Calculated properties

formula; space group; functional; volume per atom [Å^3/atom]
CaAl2Si2As2; R-3m, #166; r2SCAN; 22.2
Bi2Zn3O6; I-43m, #217; HSE06; 17.9